Computed values

Task: estimate the optB88-vdW result for Al_W (next to 3 S and 3 Se) in NbW2S4Se2 [Cm, monoclinic] (16.7% Al doping) (remark: doubtful: the average over energy may be far from the value at the Fermi level itself, and can even change the other way).
Answer: average DOS within approximately ±0.4 eV of the Fermi level 0.344 states/eV per atom

Task: estimate the PBEsol+D3 result for Ga2PAs(100) surface [P-4m2, tetragonal] (13.7 Å thin film).
Answer: valence band maximum below the vacuum level 4.9 eV

Task: estimate the HSE result for a sheet of Ge2Sc2Se5 [P-3m1] (1 layer).
Answer: electron affinity χ 4.7 eV

Task: estimate the GGA-PBEsol result for nickel disilicide(100) surface [I4/mcm, tetragonal] (11.0 Å thin film).
Answer: avg. NN distance rNN 2.335 Å, height difference between the highest and lowest nuclei in the film 9.818 Å and minimum nearest-neighbour distance 2.309 Å

Q: What does GGA-PBEsol give for Nb6Fe7 [R-3m, rhombohedral]?
A: The average volume per atom is 13 Å^3/atom.

Q: What does GGA-PBE give for BeAl2Ni3 [P-3m1, trigonal]?
A: The c-axis Drude plasma frequency is 7.114 eV, the orientationally averaged ρλ figure of merit is 6.752 10⁻¹⁶ Ω m², the ρλ perpendicular to the c-axis is 6.795 10⁻¹⁶ Ω m², the ρλ along the c-axis is 6.667 10⁻¹⁶ Ω m², the formation energy referenced to the Pm-3m phases of BeNi and AlNi is 49.56 meV/atom and the ν (Hill average) is 0.339.

Task: estimate the GGA-PBEsol result for GaBNSb [R3m].
Answer: enthalpy of formation 0.0 eV/atom

Q: What does PBE+D3 give for indium sulfide(11-20) surface [R-3, rhombohedral] (6.5 Å thin film)?
A: The valence band maximum below the vacuum level is 6.1 eV.

Task: estimate the GGA-PBEsol result for CoRu(001) surface [Cmcm, orthorhombic] (9.8 Å thin film).
Answer: avg. NN distance rNN 2.389 Å, height difference between the highest and lowest nuclei in the film 7.951 Å and minimum nearest-neighbour distance 2.305 Å

Task: estimate the r²SCAN result for La4Hf3ZrO14 [R-3m, rhombohedral].
Answer: average volume per atom 14 Å^3/atom

Task: estimate the GGA-PBE result for Ti2ZnSi(110) surface [Pmmm, orthorhombic] (8.9 Å thin film).
Answer: average DOS within approximately ±0.2 eV of the Fermi level 1.019 states/eV per atom

Q: What does PW91 give for niobium carbide [F-43m, cubic]?
A: The average DOS within approximately ±0.2 eV of the Fermi level is 0.505 states/eV per atom and the avg. Fermi velocity vF is 5.266 10⁵ m/s.